DFT results

AuPt4Pu [F-43m, #216]; r2SCAN; electrons per atom (filled shells, Pu 6d) 2.8; band centre from the Fermi level (filled shells, Pu 6d) -3.48 eV; electrons per atom (filled shells, Pu 5f) 5.1; band centre from the Fermi level (filled shells, Pu 5f) -1.69 eV; electrons per atom (filled shells, Pt 5d) 8.9; band centre from the Fermi level (filled shells, Pt 5d) -3.31 eV
Bi2PdRhSr [P21/m, #11]; r2SCAN+rVV10; electrons per atom (filled shells, Bi 6p) 3.5; band centre from the Fermi level (filled shells, Bi 6p) -3.29 eV
AuHf4PN2 [P-6m2, #187]; r2SCAN; electrons per atom (filled shells, N 2p) 4.1; band centre from the Fermi level (filled shells, N 2p) -5.60 eV
C12H12CdO6 [C2221, #20]; r2SCAN+rVV10; electrons per atom (filled shells, Cd 4d) 10; band centre from the valence band top (filled shells, Cd 4d) -6.62 eV; electrons per atom (filled shells, H 1s) 0.6; band centre from the valence band top (filled shells, H 1s) -6.13 eV; electrons per atom (filled shells, C 2p) 2.7; band centre from the valence band top (filled shells, C 2p) -4.79 eV
Sn4RhNi2 [R-3m, #166]; r2SCAN; electrons per atom (filled shells, Ni 3d) 8.9; band centre from the Fermi level (filled shells, Ni 3d) -2.01 eV; electrons per atom (filled shells, Rh 4d) 8.5; band centre from the Fermi level (filled shells, Rh 4d) -2.39 eV; electrons per atom (filled shells, Sn 5s) 1.5; band centre from the Fermi level (filled shells, Sn 5s) -7.50 eV
CsKAuH3 [P63/mmc]; r2SCAN; electrons per atom (filled shells, Cs 5p) 6.0; band centre from the valence band top (filled shells, Cs 5p) -8.34 eV; electrons per atom (filled shells, K 3p) 6.0; band centre from the valence band top (filled shells, K 3p) -14.12 eV; electrons per atom (filled shells, Au 5d) 9.8; band centre from the valence band top (filled shells, Au 5d) -3.08 eV
ScPd5Au2 [Pbam]; r2SCAN; electrons per atom (filled shells, Sc 3d) 1.7; band centre from the Fermi level (filled shells, Sc 3d) -2.97 eV; electrons per atom (filled shells, Pd 4d) 9.4; band centre from the Fermi level (filled shells, Pd 4d) -2.47 eV; electrons per atom (filled shells, Au 5d) 9.7; band centre from the Fermi level (filled shells, Au 5d) -4.48 eV
CrTlCs2F6 [Fm-3m, #225]; r2SCAN+U; electrons per atom (filled shells, Cs 5p) 5.9; band centre from the valence band top (filled shells, Cs 5p) -6.79 eV; electrons per atom (filled shells, Tl 6s) 1.8; band centre from the valence band top (filled shells, Tl 6s) -2.58 eV; electrons per atom (filled shells, Tl 6p) 0.4; band centre from the valence band top (filled shells, Tl 6p) -4.76 eV
IrLaO3 [Pnma, #62]; r2SCAN; electrons per atom (filled shells, La 5d) 1.1; band centre from the valence band top (filled shells, La 5d) -5.09 eV; electrons per atom (filled shells, La 4f) 0.3; band centre from the valence band top (filled shells, La 4f) -3.49 eV; electrons per atom (filled shells, Ir 5d) 7.1; band centre from the valence band top (filled shells, Ir 5d) -3.03 eV
Cu2Rh3Sb [P-3m1, #164]; r2SCAN; electrons per atom (filled shells, Rh 4d) 8.6; band centre from the Fermi level (filled shells, Rh 4d) -2.48 eV; electrons per atom (filled shells, Cu 3d) 9.7; band centre from the Fermi level (filled shells, Cu 3d) -2.32 eV; electrons per atom (filled shells, Sb 5s) 1.4; band centre from the Fermi level (filled shells, Sb 5s) -10.92 eV
Ti4C2ON [P2/m, #10]; r2SCAN; electrons per atom (filled shells, Ti 3d) 2.6; band centre from the Fermi level (filled shells, Ti 3d) -3.76 eV; electrons per atom (filled shells, C 2p) 3.4; band centre from the Fermi level (filled shells, C 2p) -3.91 eV; electrons per atom (filled shells, O 2p) 5.0; band centre from the Fermi level (filled shells, O 2p) -6.73 eV
C10H10N4O3 [C2, #5]; r2SCAN+rVV10; electrons per atom (filled shells, C 2p) 2.6; band centre from the valence band top (filled shells, C 2p) -5.49 eV; electrons per atom (filled shells, H 1s) 0.6; band centre from the valence band top (filled shells, H 1s) -6.41 eV; electrons per atom (filled shells, O 2p) 4.7; band centre from the valence band top (filled shells, O 2p) -4.85 eV
AgMo6Te6 [C2/m]; r2SCAN+rVV10; electrons per atom (filled shells, Ag 4d) 9.9; band centre from the Fermi level (filled shells, Ag 4d) -4.31 eV; electrons per atom (filled shells, Mo 4d) 5.2; band centre from the Fermi level (filled shells, Mo 4d) -2.45 eV; electrons per atom (filled shells, Te 5s) 1.8; band centre from the Fermi level (filled shells, Te 5s) -11.28 eV
ordered FeGa0.5Al0.5 [I4/mmm, #139]; r2SCAN; electrons per atom (filled shells, Fe 3d) 6.8; band centre from the Fermi level (filled shells, Fe 3d) -2.65 eV; electrons per atom (filled shells, Ga 4s) 1.1; band centre from the Fermi level (filled shells, Ga 4s) -7.76 eV; electrons per atom (filled shells, Ga 4p) 2.6; band centre from the Fermi level (filled shells, Ga 4p) -4.21 eV
Be2CeBa2As4 [C2/m, #12]; r2SCAN+rVV10; electrons per atom (filled shells, Ba 5p) 6.0; band centre from the valence band top (filled shells, Ba 5p) -13.34 eV; electrons per atom (filled shells, Ce 5d) 2.3; electrons per atom (filled shells, Ce 4f) 1.0; band centre from the valence band top (filled shells, Ce 4f) -0.66 eV; electrons per atom (filled shells, As 4s) 1.5
AcPdRuO6 [P-31c]; r2SCAN; electrons per atom (filled shells, Pd 4d) 7.8; band centre from the valence band top (filled shells, Pd 4d) -3.93 eV; electrons per atom (filled shells, Ac 6d) 0.9; band centre from the valence band top (filled shells, Ac 6d) -3.55 eV; electrons per atom (filled shells, Ac 5f) 0.4; band centre from the valence band top (filled shells, Ac 5f) -2.90 eV
KCaSiO3(OH) [P21]; r2SCAN; electrons per atom (filled shells, K 3p) 5.9; band centre from the valence band top (filled shells, K 3p) -11.30 eV; electrons per atom (filled shells, H 1s) 0.4; band centre from the valence band top (filled shells, H 1s) -6.68 eV; electrons per atom (filled shells, Si 3p) 0.9; band centre from the valence band top (filled shells, Si 3p) -3.46 eV
RuMnCaSrO6 [P21, #4]; r2SCAN+U; electrons per atom (filled shells, Mn 3d) 4.9; band centre from the Fermi level (filled shells, Mn 3d) -4.43 eV; electrons per atom (filled shells, Ru 4d) 5.6; band centre from the Fermi level (filled shells, Ru 4d) -4.82 eV; electrons per atom (filled shells, O 2p) 5.1; band centre from the Fermi level (filled shells, O 2p) -3.72 eV
Rb5IO6 [C2/m]; r2SCAN; electrons per atom (filled shells, Rb 4p) 6.0; band centre from the valence band top (filled shells, Rb 4p) -10.18 eV; electrons per atom (filled shells, I 5p) 1.5; band centre from the valence band top (filled shells, I 5p) -5.31 eV; electrons per atom (filled shells, O 2p) 5.2; band centre from the valence band top (filled shells, O 2p) -1.57 eV
CaCu2Al2 [P4/nmm]; r2SCAN; electrons per atom (filled shells, Cu 3d) 9.7; band centre from the Fermi level (filled shells, Cu 3d) -3.48 eV; electrons per atom (filled shells, Al 3p) 2.7; band centre from the Fermi level (filled shells, Al 3p) -2.58 eV
Fe2RuGa [F-43m]; r2SCAN; electrons per atom (filled shells, Ga 4p) 2.6; band centre from the Fermi level (filled shells, Ga 4p) -3.81 eV
Pt8Ni2Ge [C2/m, #12]; r2SCAN; electrons per atom (filled shells, Ni 3d) 8.6; band centre from the Fermi level (filled shells, Ni 3d) -2.32 eV; electrons per atom (filled shells, Pt 5d) 9.0; band centre from the Fermi level (filled shells, Pt 5d) -3.50 eV; electrons per atom (filled shells, Ge 4s) 1.5; band centre from the Fermi level (filled shells, Ge 4s) -9.66 eV
Ga5Au3Y2 [Cmc21, #36]; r2SCAN; electrons per atom (filled shells, Ga 4p) 2.3; band centre from the Fermi level (filled shells, Ga 4p) -3.44 eV
Al2Ta3TiC2 [P3m1, #156]; r2SCAN; electrons per atom (filled shells, Ti 3d) 2.8; band centre from the Fermi level (filled shells, Ti 3d) -2.50 eV; electrons per atom (filled shells, Ta 5d) 3.9; band centre from the Fermi level (filled shells, Ta 5d) -3.45 eV; electrons per atom (filled shells, Al 3p) 2.3; band centre from the Fermi level (filled shells, Al 3p) -3.25 eV